DFT results

When a surface Ru atom (bonded to 2 H and 9 Ru; 1.2 Å below the adsorbate-free surface's top heavy atom) beside intact adsorbed H2 on Ru(0001) with a quarter monolayer of atomic oxygen adsorbed at hcp hollows in a (2×2) arrangement (at a coverage of 0.99/nm²) is calculated with RPBE ΔSCF on r²SCAN+rVV10 geometries (remark: partly dissociated, with a bond stretched by over 18%), the Ru 3d5/2 binding energy (referenced to the Fermi level, calibrated to one measured line) is 279.70 eV and the ΔEB(Ru 3d5/2) relative to the substrate line is -0.30 eV.